monoclinic Pd5Te (C2/m, #12) by r2SCAN meta-GGA => theoretical SOC-corrected band gap 0.00 eV [expt.: Pd5Te (phase not stated): band gap = 0 eV (a metal, no gap)]
orthorhombic Bi2RbCl7 (Cmmm, #65) by r2SCAN+rVV10 => energy separation between the two highest valence bands 0.38 eV
orthorhombic Mo3VP2 (Immm, #71) by r2SCAN meta-GGA => stiffness matrix element C11 353 GPa, stiffness matrix element C12 165 GPa, stiffness matrix element C13 159 GPa, stiffness matrix element C22 403 GPa, stiffness matrix element C23 152 GPa, stiffness matrix element C33 547 GPa
orthorhombic TiRbBr5 (Imm2, #44) by r2SCAN+rVV10 => CBM effective mass 12.00 m_e
cubic CrFrN2 (Fd-3m, #227) by r2SCAN meta-GGA => electronic density of states N(E_F) with SO coupling 0.25 per eV per atom
Na2PmErTe4 (P2/m) by r2SCAN+rVV10 => electron effective mass along the b axis 0.39 m_e, electron m* at 9° relative to the a axis 0.44 m_e, electron effective mass at 9° from the normal to the ab plane 0.67 m_e
AlH5C6OCl2 (P-1) by r2SCAN+SOC => valence-band spin splitting 0.00 meV, α (VB spin splitting) 0.00 eV Å, conduction-electron spin splitting 0.00 meV, spin-splitting parameter α of the conduction band 0.00 eV Å
NaSrCuS2 (P2/c) by r2SCAN meta-GGA => energy above the ground-state hull 61 meV/atom, cohesion energy 3.94 eV/atom, ρ 3.37 g/cm^3
orthorhombic Zn2Au5 (Ibam, #72) by r2SCAN meta-GGA => bare Drude plasma energy 6.03 eV, lowest bare plasma energy over all polarisations 5.31 eV, LSPR quality factor −ε′/ε″ (λ = 633 nm) 1.2, solar absorptance of an opaque sample 24 %, luminous transmittance of a 10 nm thick film 29 %, spectral extent of optical hyperbolicity 0.00 eV
orthorhombic Pd6Ni6Y (Immm, #71) by r2SCAN meta-GGA => atomic volume 14 A^3/atom
monoclinic HgAg2Br3Cl (Cm, #8) by r2SCAN+rVV10 => electron occupation of the 3p subshell per chlorine atom 5.6, DOS-weighted average of E − E_VBM over occupied Cl 3p states -2.84 eV
orthorhombic BeHgS2 (Pna21, #33) by r2SCAN shifted to the HSE06 gap => theoretical absorption onset energy minus bandgap 0.06 eV, threshold energy for direct absorption of 10 per micrometer 3.54 eV, α at 589 nm (direct transitions only) 0.00 per μm, theoretical maximum power conversion efficiency of a 0.5 μm thick solar cell from direct absorption 9.6 %
tetragonal ordered LaAu2Sn0.5Ge1.5 (P-4m2, #115) by r2SCAN meta-GGA => electron occupation of the 5s subshell per tin atom 1.5, tin 5s band centre (filled states only, Fermi level at zero) -7.59 eV, electron occupation of the 5p subshell per tin atom 2.7, tin 5p band centre (filled states only, Fermi level at zero) -3.60 eV, electron occupation of the 4s subshell per germanium atom 1.5, germanium 4s band centre (filled states only, Fermi level at zero) -8.75 eV
cubic Cu4HfMg (F-43m, #216) by r2SCAN meta-GGA => nearest-neighbour spacing d(Cu–Cu) 2.46 Å, Hf–Cu nearest-neighbor distance 2.89 Å, Mg–Cu nearest-neighbor distance 2.89 Å
monoclinic zinc chromate (P21/c, #14) by r2SCAN meta-GGA => ΔH_f -1.7 eV/atom
Zr3Cu2AuAl3 (P-62m) by r2SCAN meta-GGA => small-sphere absorption in water over the 400–700 nm range 14 μm²/μm³, small-sphere absorption in water over the 700–1350 nm range 4.4 μm²/μm³
tetragonal VSiTe (P4/nmm, #129) by r2SCAN+rVV10 => interband ε_2 at 3 eV 13, interband ε_2 at 5 eV 12
cubic Pu2LuO4 (Fd-3m, #227) by r2SCAN+U => Re ε_r at 633 nm wavelength 3.5, imaginary part of the dielectric function at 633 nm 3.5
alpha-cadmium metaphosphate by r2SCAN meta-GGA => electron occupation of the 4d subshell per cadmium atom 10, DOS-weighted average of E − E_VBM over occupied Cd 4d states -5.45 eV, electron occupation of the 3p subshell per phosphorus atom 1.1, DOS-weighted average of E − E_VBM over occupied P 3p states -5.57 eV, electron occupation of the 2p subshell per oxygen atom 5.1, DOS-weighted average of E − E_VBM over occupied O 2p states -2.80 eV
LaPd4In2 (I4/mmm) by r2SCAN meta-GGA => shear elastic modulus 32.6 GPa, Young's modulus (Y) 89.5 GPa, Poisson's ratio 0.37, ρ 9.78 g/cm^3, bulk modulus (K) 116 GPa, universal elastic anisotropy index 0.17
Ti8PdZn3 (P4/mmm) by r2SCAN meta-GGA => lightness (L*) 81, a* value -2, CIELAB b* 6, CIE 1976 a,b chroma 7
Mn3InSb5 (P6/mmm) by r2SCAN meta-GGA => density of states at the Fermi level 0.47 per eV per atom
triclinic C7H12Cl3NO4S (P-1, #2) by r2SCAN+rVV10 => average C Bader charge 0.58 e, average H Bader charge 0.22 e, average O Bader charge -1.26 e, average N Bader charge -1.18 e, average S Bader charge 0.01 e, average Cl Bader charge -0.18 e
tetragonal InKCl2 (P4/mmm, #123) by r2SCAN+rVV10 => ΔH_f -1.6 eV/atom
Ni3Cu (C2/m) by r2SCAN meta-GGA => interband ε_2 at 3 eV 10, interband ε_2 at 5 eV 4.2
rhombohedral strontium orthovanadate (R-3m, #166) by r2SCAN meta-GGA => conduction-band density-of-states effective mass 5.1 m_e, conduction-band effective DOS at 300 K 2.9e+20 cm^-3, energy offset of the second conduction band from the first 0.23 eV, m_h* 3.0 m_e, density-of-states mass m_d* for holes 8.8 m_e, valence-band effective DOS at 300 K 6.6e+20 cm^-3
tetragonal Ir3Hf2Ca (P4/mmm, #123) by r2SCAN meta-GGA => λ at the reflectance dip 480 nm, minimum reflectance of the dip 34 %
triclinic C18H20N4O8 (P-1, #2) by r2SCAN+rVV10 => atomic volume 9 A^3/atom
orthorhombic SnCu2NaF8 (Cmmm, #65) by r2SCAN+U => principal EFG component V_zz at the Na site -1.83 ×10²¹ V/m², η of the EFG at Na 0.32, Na quadrupolar coupling magnitude 4.61 MHz, frequency of the uppermost Na NQR line 2.34 MHz, principal EFG component V_zz at the Cu site -11.8 ×10²¹ V/m², η of the EFG at Cu 0.32
Y4HfRh5 (P4/mmm) by r2SCAN meta-GGA => shear elastic modulus 36.4 GPa, Young's modulus (Y) 99.9 GPa, Poisson's ratio 0.37, ρ 8.98 g/cm^3, bulk modulus (K) 128 GPa, universal elastic anisotropy index 0.19
orthorhombic PuCrIn2O8 (Cmmm, #65) by r2SCAN+U => energy above the ground-state hull 127 meV/atom, ρ 7.33 g/cm^3
monoclinic SnCuF6 (C2/c, #15) by r2SCAN+U => average Cu Bader charge 1.52 e, average Sn Bader charge 2.86 e, average F Bader charge -0.73 e